Calculated properties

r2SCAN on HSE06 geometries gives Fe_i–In_Si in Si (charge +1, spin 2, about Cs symmetry, nucleus: Si with 4 Si at 2.36 Å, 5.93 Å from the atom with the most spin, mean of 2 alike) an atomic spin population (Voronoi partitioning) of 0.022 electrons.

HSE06 gives Vac_O–Vac_Hf in monoclinic HfO2 [P2_1/c] (charge -3, spin 1/2, on the O site with 3 Hf at a mean 2.08 Å, about C1 symmetry, nucleus: Hf with 6 O at 2.03 to 2.23 Å, with the most spin) an atomic spin population (Voronoi partitioning) of 0.382 electrons, a Ns↑ − Ns↓ in the atom's PAW sphere of 0.008 electrons, a PAW-sphere p spin population of the atom of 0.010 electrons and an integrated d spin density inside the atomic PAW sphere of 0.183 electrons.

DD-PBE0 on HSE06 geometries predicts that B_i in 4H-SiC [P6_3mc] (4H polytype, charge +2, spin 1/2, about C3v symmetry, nucleus: Si with 4 C at 1.87 to 2.02 Å, 3.67 Å from the atom with the most spin, mean of 3 alike) has an atomic spin population (Voronoi partitioning) of 0.018 electrons.